Simulation summary

moncheite (platinum ditelluride), +2% biaxial strain in the (0001) plane, other dimensions held / r²SCAN / average DOS within approximately ±0.2 eV of the Fermi level 0.396 states/eV per atom / ⟨vF⟩ 4.777 10⁵ m/s / energy difference ΔE with respect to the unstrained lattice 12.13 meV atom⁻¹ / mean in-plane stress σ∥ (positive = tensile) 3.627 GPa
A15 AuV3 / LDA / average DOS within approximately ±0.2 eV of the Fermi level 1.760 states/eV per atom
CuSiS2Se in C2/m, +3.6% biaxial strain in the (001) plane, other dimensions held / LDA / average DOS within approximately ±0.2 eV of the Fermi level 0.640 states/eV per atom
HfZr3Sn2As2 in P3m1 / r²SCAN / average DOS within approximately ±0.2 eV of the Fermi level 0.676 states/eV per atom